Simulation summary

* O vacancy near the interface of ZrO2/SiO2 on Si(001), depth 2.8 Å into a-ZrO2 from the second SiO2–ZrO2 interface (interface 3), bonded to 4 Zr: HSE (remark: one site in one model; this method missed its lab check) isotropic HFCC (91Zr) of the atom with the largest spin population, charge state +1 -69.6 MHz